First-principles data

[HSE06 on r2SCAN geometries] amorphous phase of In-Ga-Zn-O with 1:2:1 cation stoichiometry, Zn atom (bonded to 4 O; 3.94 Å from the defect) at an O vacancy holding two H (charge 0; as two H on metals; the missing O was bonded to 1 Ga and 3 Zn; nearest metals Zn at 1.7 Å, Zn at 1.9 Å, Zn at 1.9 Å, Ga at 2.4 Å and In at 3.5 Å) (remark: such values missed their lab check; a learned potential made the glass; includes a lasting rearrangement of the glass): ⁶⁷Zn NMR quadrupolar coupling parameter C_Q = -22.1 MHz
[LAK on r2SCAN geometries] amorphous phase of In-Ga-Zn-O with 5:1:6 cation stoichiometry, Zn atom (bonded to 5 O; 3.97 Å from the defect) at an O vacancy holding two H (charge 0; as two H on metals; the missing O was bonded to 1 In and 3 Zn; nearest metals Zn at 1.9 Å, Zn at 1.9 Å, In at 2.1 Å, Zn at 2.2 Å and In at 3.6 Å) (remark: such values missed their lab check; a learned potential made the glass): ⁶⁷Zn NMR quadrupolar coupling parameter C_Q = 21.8 MHz
[HSE06 on r2SCAN geometries] amorphous Ga-Zn-O with Ga:Zn = 1:2, Zn atom (bonded to 4 O; 3.54 Å from the defect) at interstitial H (charge -1; as H on metal; nearest metals Zn at 1.6 Å, Zn at 1.6 Å, Zn at 2.6 Å, Zn at 2.8 Å and Zn at 3.5 Å) (remark: such values missed their lab check; a learned potential made the glass; usually not the lowest form at this charge; includes a lasting rearrangement of the glass): ⁶⁷Zn NMR quadrupolar coupling parameter C_Q = -18.4 MHz
[LAK on r2SCAN geometries] amorphous phase of In-Ga-Zn-O with 2:1:3 cation stoichiometry, Zn atom (bonded to 5 O at 1.96 to 2.16 Å), quenched sample no. 2, free of defects (remark: such values missed their lab check; a learned potential made the glass): ⁶⁷Zn NMR quadrupolar coupling parameter C_Q = 31.0 MHz
[r2SCAN meta-GGA] underdense amorphous InGaZnO4 of density 4.75 g/cm³, Zn atom (bonded to 4 O at 1.97 to 2.02 Å), quenched sample no. 3, free of defects (remark: such values missed their lab check; a learned potential made the glass): ⁶⁷Zn NMR quadrupolar coupling parameter C_Q = 11.0 MHz, asymmetry parameter η of the electric field gradient tensor = 0.21
[LAK on r2SCAN geometries] amorphous phase of In-Ga-Zn-O with 3:1:2 cation stoichiometry, Zn atom (neighbours O at 1.85, 1.89 and 1.96 Å; nearest metal Zn at 2.98 Å; 2.19 Å from the defect) at an O vacancy (charge +2; the missing O was bonded to 1 In and 2 Zn; nearest metals Zn at 2.2 Å, In at 2.6 Å, Zn at 2.9 Å, Zn at 3.2 Å and In at 3.2 Å) (remark: such values missed their lab check; a learned potential made the glass): ⁶⁷Zn NMR quadrupolar coupling parameter C_Q = 55.3 MHz, asymmetry parameter η of the electric field gradient tensor = 0.30
[r2SCAN with semicore states] amorphous phase of In-Ga-Zn-O with 5:1:3 cation stoichiometry, Zn atom (bonded to 4 O at 1.95 to 2.00 Å), quenched sample no. 1, free of defects (remark: such values missed their lab check; a learned potential made the glass): ⁶⁷Zn NMR quadrupolar coupling parameter C_Q = 16.8 MHz
[r2SCAN meta-GGA] amorphous Ga-Zn-O with Ga:Zn = 1:1, Zn atom (bonded to 3 O; to 4 O without the defect; 2.94 Å from the defect) at an O vacancy holding two H (charge +2; as one H on metal and a hydroxyl; the missing O was bonded to 2 Ga and 2 Zn; nearest metals Ga at 1.8 Å, Zn at 2.6 Å, Zn at 2.9 Å, Ga at 3.0 Å and Zn at 3.1 Å) (remark: such values missed their lab check; a learned potential made the glass): ⁶⁷Zn NMR quadrupolar coupling parameter C_Q = 46.9 MHz, asymmetry parameter η of the electric field gradient tensor = 0.53
[LAK on r2SCAN geometries] amorphous In-Ga-Zn oxide (In:Ga:Zn = 2:2:1), Zn atom (bonded to 4 O; 2.84 Å from the defect) at interstitial H (charge -1; as a hydroxyl; nearest metals Zn at 2.5 Å, Ga at 2.5 Å, In at 2.8 Å, Zn at 2.8 Å and In at 3.0 Å) (remark: such values missed their lab check; a learned potential made the glass; metals trap two of the electrons, and in HSE06 such forms are almost never as stable as charge +1): ⁶⁷Zn NMR quadrupolar coupling parameter C_Q = 21.2 MHz
[HSE06 on r2SCAN geometries] amorphous phase of In-Ga-Zn-O with 1:1:2 cation stoichiometry, Zn atom (bonded to 4 O; 3.95 Å from the defect) at an O vacancy (charge 0; the missing O was bonded to 1 In and 2 Ga; nearest metals Ga at 1.5 Å, Ga at 1.6 Å, In at 2.3 Å, Zn at 3.1 Å and Ga at 3.4 Å) (remark: such values missed their lab check; a learned potential made the glass): ⁶⁷Zn NMR quadrupolar coupling parameter C_Q = -27.1 MHz
[LAK on r2SCAN geometries] amorphous phase of In-Ga-Zn-O with 1:3:6 cation stoichiometry, Zn atom (bonded to 4 O and 1 H; to 4 O without the defect; 1.71 Å from the defect) at interstitial H (charge -1; as H on metal; nearest metals Zn at 1.6 Å, Zn at 1.7 Å, Ga at 2.3 Å, Zn at 2.8 Å and In at 3.1 Å) (remark: such values missed their lab check; a learned potential made the glass; usually not the lowest form at this charge): ⁶⁷Zn NMR quadrupolar coupling parameter C_Q = -19.5 MHz
[r2SCAN meta-GGA] amorphous Ga-Zn oxide (Ga:Zn = 1:5), Zn atom (bonded to 4 O; 2.22 Å from the defect) at an O vacancy (charge +2; the missing O was bonded to 1 Ga and 3 Zn; nearest metals Zn at 2.1 Å, Zn at 2.2 Å, Zn at 2.3 Å, Ga at 2.4 Å and Zn at 3.5 Å) (remark: such values missed their lab check; a learned potential made the glass; includes a lasting rearrangement of the glass): ⁶⁷Zn NMR quadrupolar coupling parameter C_Q = 34.0 MHz, asymmetry parameter η of the electric field gradient tensor = 0.32
[LAK on r2SCAN geometries] amorphous phase of In-Ga-Zn-O with 3:1:1 cation stoichiometry, Zn atom (bonded to 4 O; 2.71 Å from the defect) at interstitial H (charge -1; as H on metal; nearest metals Ga at 1.7 Å, In at 1.8 Å, Zn at 2.7 Å, In at 3.2 Å and In at 3.3 Å) (remark: such values missed their lab check; a learned potential made the glass; usually not the lowest form at this charge; the sign means little, as η is near 1): ⁶⁷Zn NMR quadrupolar coupling parameter C_Q = 17.7 MHz
[HSE06 on r2SCAN geometries] amorphous phase of In-Ga-Zn-O with 1:3:2 cation stoichiometry, Zn atom (bonded to 4 O and 1 H; to 5 O without the defect; 2.07 Å from the defect) at an O vacancy holding one H (charge +1; as H on metal; the missing O was bonded to 1 Ga and 3 Zn; nearest metals Ga at 1.7 Å, Zn at 2.1 Å, Zn at 2.1 Å, Zn at 2.3 Å and Ga at 3.0 Å) (remark: such values missed their lab check; a learned potential made the glass; the sign means little, as η is near 1): ⁶⁷Zn NMR quadrupolar coupling parameter C_Q = -22.9 MHz
[r2SCAN with semicore states] amorphous In-Zn-O with In:Zn = 1:3, Zn atom (bonded to 4 O at 1.94 to 2.07 Å), quenched sample no. 4, free of defects (remark: such values missed their lab check; a learned potential made the glass; the sign means little, as η is near 1): ⁶⁷Zn NMR quadrupolar coupling parameter C_Q = -13.0 MHz
[HSE06 on r2SCAN geometries] amorphous In-Zn-O with In:Zn = 1:2, Zn atom (bonded to 5 O; 3.74 Å from the defect) at an O vacancy holding one H (charge +1; as H on metal; the missing O was bonded to 2 In and 2 Zn; nearest metals Zn at 1.9 Å, In at 2.1 Å, In at 2.3 Å, Zn at 2.9 Å and Zn at 3.5 Å) (remark: such values missed their lab check; a learned potential made the glass): ⁶⁷Zn NMR quadrupolar coupling parameter C_Q = 20.8 MHz
[LAK on r2SCAN geometries] amorphous phase of In-Ga-Zn-O with 4:2:3 cation stoichiometry, Zn atom (bonded to 5 O; 3.16 Å from the defect) at interstitial H (charge -1; as H on metal; nearest metals In at 1.8 Å, In at 2.1 Å, Zn at 2.5 Å, Ga at 2.5 Å and Zn at 3.2 Å) (remark: such values missed their lab check; a learned potential made the glass; usually not the lowest form at this charge): ⁶⁷Zn NMR quadrupolar coupling parameter C_Q = -14.0 MHz
[r2SCAN meta-GGA] amorphous phase of In-Ga-Zn-O with 4:1:1 cation stoichiometry, Zn atom (bonded to 4 O; 3.31 Å from the defect) at interstitial H (charge -1; as H on metal; nearest metals In at 1.8 Å, In at 2.5 Å, In at 2.9 Å, Zn at 3.3 Å and Zn at 3.5 Å) (remark: such values missed their lab check; a learned potential made the glass; usually not the lowest form at this charge; includes a lasting rearrangement of the glass): ⁶⁷Zn NMR quadrupolar coupling parameter C_Q = 32.4 MHz, asymmetry parameter η of the electric field gradient tensor = 0.06
[HSE06 on r2SCAN geometries] amorphous phase of In-Ga-Zn-O with 2:1:2 cation stoichiometry, Zn atom (bonded to 4 O; to 5 O without the defect; 3.93 Å from the defect) at an O vacancy (charge 0; the missing O was bonded to 1 In and 2 Ga; nearest metals Ga at 1.6 Å, Ga at 1.6 Å, In at 2.7 Å, Ga at 3.2 Å and Zn at 3.3 Å) (remark: such values missed their lab check; a learned potential made the glass): ⁶⁷Zn NMR quadrupolar coupling parameter C_Q = -16.4 MHz
[LAK on r2SCAN geometries] amorphous phase of In-Ga-Zn-O with 2:1:1 cation stoichiometry, Zn atom (bonded to 4 O; to 5 O without the defect; 2.29 Å from the defect) at an O vacancy holding one H (charge -1; as H on metal; the missing O was bonded to 1 In, 1 Ga and 2 Zn; nearest metals In at 1.8 Å, Zn at 2.0 Å, Zn at 2.3 Å, Ga at 2.7 Å and Ga at 3.5 Å) (remark: such values missed their lab check; a learned potential made the glass; it may ionize in a larger cell; metals trap two of the electrons, and in HSE06 such forms are almost never as stable as charge +1): ⁶⁷Zn NMR quadrupolar coupling parameter C_Q = -22.9 MHz
[LAK on r2SCAN geometries] amorphous In-Zn-O with In:Zn = 1:1, Zn atom (neighbours O at 1.90, 1.94 and 2.00 Å; H at 1.69 Å; nearest metal Zn at 2.88 Å; 1.69 Å from the defect) at an O vacancy holding one H (charge +1; as H on metal; the missing O was bonded to 3 In and 1 Zn; nearest metals Zn at 1.9 Å, In at 2.2 Å, In at 2.6 Å, In at 2.7 Å and Zn at 2.7 Å) (remark: such values missed their lab check; a learned potential made the glass): ⁶⁷Zn NMR quadrupolar coupling parameter C_Q = 16.5 MHz, asymmetry parameter η of the electric field gradient tensor = 0.19
[HSE06 on r2SCAN geometries] amorphous Ga-Zn-O with Ga:Zn = 2:1, Zn atom (bonded to 4 O at 1.91 to 2.02 Å), quenched sample no. 2, free of defects (remark: such values missed their lab check; a learned potential made the glass): ⁶⁷Zn NMR quadrupolar coupling parameter C_Q = 21.4 MHz
[r2SCAN meta-GGA] amorphous In-Zn-O with In:Zn = 1:5, Zn atom (bonded to 4 O; to 5 O without the defect; 2.55 Å from the defect) at an O vacancy (charge +2; the missing O was bonded to 3 In and 2 Zn; nearest metals In at 2.5 Å, In at 2.5 Å, Zn at 2.5 Å, In at 2.6 Å and Zn at 2.7 Å) (remark: such values missed their lab check; a learned potential made the glass): ⁶⁷Zn NMR quadrupolar coupling parameter C_Q = 15.4 MHz, asymmetry parameter η of the electric field gradient tensor = 0.25